* one Ru atom on free-standing monolayer 1T-TiS2 with one S vacancy in the upper face, where it lands from below: r²SCAN+rVV10 Q_B(Ru) -0.02 e, m_Hirshfeld(Ru) 0.44 μB, spin moment of the whole cell (N↑ − N↓) 0.06 μB, closest Ru–S distance 2.21 Å, closest Ru–Ti distance 2.64 Å